Computed values

[AM05] orthorhombic LaPdGe₂ (space group Cmcm) (remark: doubtful: it includes the strain energy of another functional's geometry): formation energy = -0.86 eV per atom
[PET-OMAD-S (machine-learned potential)] hexagonal InSnCu₂ (space group P6̄m2), (1,1) superlattice: formation energy = -0.02 eV per atom